Simulation summary

According to rev-vdW-DF2, the elementary step CH₃N(CH₃)CH₂CHN(CH₃)CH₃* → CH₃N(CH₃)CHCH₂* + N(CH₃)₂* over (Ni,Si)-terminated NiSi(010) indexed with b < a < c has a C-N distance in the transition state (breaking bond) of 2.36 Å, a magnitude of the transition state's imaginary frequency (rigid slab) of 219 cm-1, a net Bader charge on the adsorbate in the transition state of -1.08 e and a zero-point correction to the forward barrier of -0.15 eV. According to r2SCAN, a Ga atom (with a share of the trapped electrons; neighbours O at 1.88, 1.91 and 1.98 Å; nearest metal In at 2.63 Å; 1.59 Å from the defect) at an O vacancy holding one H (charge -1; as H on metal; the missing O was bonded to 2 In, 1 Ga and 1 Zn; nearest metals Ga at 1.6 Å, In at 2.1 Å, In at 2.2 Å, Zn at 2.9 Å and Zn at 3.0 Å) in amorphous indium gallium zinc oxide with an atomic ratio of In:Ga:Zn = 3:2:1 (remark: such values missed their lab check; a learned potential made the glass; it may ionize in a larger cell; metals trap two of the electrons, and in HSE06 such forms are almost never as stable as charge +1) has a quadrupole coupling C_Q of ⁷¹Ga of 19.0 MHz and a field-gradient asymmetry η of 0.73. At the RPBE//r2SCAN+rVV10 level, the reaction B(CH3)3(g) → B(CH3)2* + CH3* (dissociative adsorption) at neighbouring atoms of two dimers in one row (bare Si and bare Si) on otherwise H-covered Si(001)-2×1 (2.36 nm² cell) (remark: not checked against measurements) shows an adsorption energy before reaction (negative if bound) of 0.16 eV and a reaction energy (from the separated reactants to the product) of -1.58 eV. At the r2SCAN level, Ge at the (21-31) twin boundary in hcp Ru (one solute atom per 0.93 nm²) (remark: not checked against measurements; the host has moments that may be an artifact) shows a free-surface segregation energy from a substitutional site in bulk Ru (negative if bound) (solute left where the cleavage finds it) of -2.38 eV. At the rev-vdW-DF2 level, the band of the antisymmetric N-C stretch of CH3 bonded to N (3 modes per cell) at the reacting site after the step Si-H* + Hf(NMe2)4 → Si-Hf(NMe2)3* + HNMe2 on H/Si₀.₅Ge₀.₅(100)-(2×1) with two H per dimer (one on each atom) (in-plane cell area of 1.2 nm²) (remark: not checked against measurements; one random arrangement of the alloy; the product may have lower forms) shows an infrared intensity (per cell, field normal to the surface) of 16 km/mol. According to r2SCAN+rVV10//rev-vdW-DF2, SiH₃Cl* → SiH₃* + Cl* over Si-terminated TaSi₂(101̄2) in the presence of 3.9 N(CH₃)₂ per nm² (in-plane cell area 1.53 nm²) (remark: the same calculation in rev-vdW-DF2 missed its lab check on clean surfaces' barriers; the surface itself rearranges; the layer rearranges into a higher form than its reference, and a lower one may exist) has a reverse activation barrier from the separately adsorbed products of 1.67 eV. At the HSE06 on r2SCAN geometries level, an O atom (bonded to 1 Ga and 3 Zn; to 1 Ga and 2 Zn without the defect; 2.59 Å from the defect) at an O vacancy (charge 0; the missing O was bonded to 1 Ga and 3 Zn; nearest metals Ga at 1.4 Å, Zn at 1.7 Å, Zn at 1.8 Å, Zn at 2.5 Å and Zn at 3.5 Å) in amorphous indium gallium zinc oxide with an atomic ratio of In:Ga:Zn = 1:3:6 (remark: such values missed their lab check; a learned potential made the glass) shows a quadrupole coupling C_Q of ¹⁷O of 4.69 MHz. According to DD-r2SCAN, a calcium–manganese defect pair (Ca_Ga–Mn_Ga) in wurtzite gallium nitride (spin magnetic moments of 2 and 3 μB in charge states +1 and 0, respectively) (remark: such values missed their lab check) has a vertical emission energy if radiative (electron capture at charge +1) of 1.93 eV, a vertical photoionization energy (electron release from charge 0) of 3.32 eV, a vertical emission energy if radiative (hole capture at charge 0) of 0.37 eV and a vertical photoionization energy (hole release from charge +1) of 1.76 eV. According to RPBE//r2SCAN+rVV10, the reaction O-H* + ZrCl4 → O-ZrCl3* + HCl (first ligand exchange) on α-Al₂O₃(0001), chlorinated, with terminal Cl and bridging OH coverages of 5.1 and 5.1 nm⁻² (in-plane supercell area of 1.37 nm²) (remark: not checked against measurements; includes a rearrangement after desorption) has a desorption energy of the gaseous product of -1.08 eV. According to r2SCAN ΔSCF on HSE06 geometries, a Zr atom (bonded to 6 O at 1.97 to 2.23 Å; 2.4 Å from the defect's centre; 3.8 Å into the orthorhombic Hf0.5Zr0.5O2 from the interface) at an O vacancy (charge +2; 5.9 Å into the orthorhombic Hf0.5Zr0.5O2 from the interface) in a stack of orthorhombic Hf0.5Zr0.5O2(100) on amorphous SiO2 (remark: atoms' shifts narrowly missed their lab check; one small model of the interface; the alloy is an ordered stand-in) has a core-level Zr 3d binding-energy shift (relative to the same atom without the defect) of 0.21 eV. At the level of a mean-field microkinetic model on r2SCAN+rVV10//rev-vdW-DF2 (worse than guessing on published processes), thermal ALD of Ni2Al3 on Al-terminated Ni2Al3(10-11) from NiCp2, then Al(CH3CH(CH2)CH3)3 (doses: 10 Pa for 2 s then 100 Pa for 10 s, with 5 s purges) (remark: this model missed its lab check; the model has no sink for the precursor's carbon, so any that stays limits growth; the cycles deposit an excess of the co-reactant's metal; the co-reactant alone keeps depositing its own metal) shows a net Al growth per cycle (100 °C) of 5.8 atoms/nm² and a net Ni growth per cycle (100 °C) of 0.00 atoms/nm². According to DD-PBE0 on HSE06 geometries, aluminum-site osmium (Os_Al) in wurtzite aluminum nitride [P6₃mc] (charge -1, spin 1, about C3v symmetry, nucleus: Os with 4 N at 2.11 to 2.17 Å, part of the defect and with the most spin) (remark: transition-metal guests' couplings missed their lab check; much of the isotropic part may be the PAW potential's error; the PAW potential made test molecules' isotropic parts too large; the orbital term is left out, and may be large; the isotropic part lacks core polarization) has an isotropic ¹⁸⁹Os hyperfine coupling a of -208 MHz. At the r2SCAN+rVV10 level, the reaction O-TaCl4* + H2O → O-TaCl3(OH)* + HCl (co-reactant's ligand exchange; following O-H* + TaCl5 → O-TaCl4* + HCl; the grafted Ta is bonded to two O of the surface) on hydroxylated monoclinic HfO2(001), with 7.6 bridging OH per nm² (1.06 nm² cell) (remark: this method missed its lab check on barriers; a higher saddle may lie on the way; the barrier may be largely the molecule's release from another site) shows an activation barrier (from the adsorbed state) of 1.25 eV, a transition-state energy (relative to the separated reactants) of -0.01 eV and a reverse barrier (from an intermediate) of 0.45 eV. At the r2SCAN level, a pair made of carbon-site phosphorus and silicon-site vanadium in 4H-silicon carbide (4H polytype, charge +2, C3v symmetry, atom: the defect's P, with 3 Si and 1 V as neighbours) shows an on-site force constant (stiffest axis, with all other atoms held) of 22.8 eV/Å², an on-site force constant (middle axis, with all other atoms held) of 22.5 eV/Å² and an on-site force constant (softest axis, with all other atoms held) of 20.2 eV/Å². According to RPBE ΔSCF on r2SCAN+rVV10 geometries, a C atom (in C8H10O2Ru; bonded to 3 C and Ru; one of 2 alike) of the adsorbed product of the step Ru(dmbd)(CO)3 → Ru(dmbd)(CO)2* + CO* (dmbd = 2,3-dimethylbutadiene) on pristine tungsten (110) substrate (coverage 0.88 × 10¹⁴ cm⁻²) (remark: not checked against measurements; the product may have lower forms; a charge-transfer final state, so the main line may lie higher) has a core-level C 1s binding-energy shift (relative to C bonded to 3 C and Ru in gaseous Ru(dmbd)(CO)3, after adding the adsorbate-free surface's work function) of -1.49 eV. According to PBEsol, randomly placed Zn atoms on Rh sites in Rh [Fm-3m] (12.0 per 100 lattice sites) has a density of states at the Fermi level of 1.2 states/(eV atom).